Calculated properties

## Y₂La₄O₉ in C2/m
DFT (PBEsol) results
lattice parameter a: 13.57 Å
b lattice parameter: 3.826 Å
lattice parameter c: 8.891 Å
crystal density: 6.475 g/cc
⟨dNN⟩: 2.317 Å
cell angle beta (conventional cell): 102.8 °

## Fe₂RuBiO₆ in R3, pressure: 5 GPa
WC results
remark: not the ground state
magnetic moment per atom: 0.69 μB per atom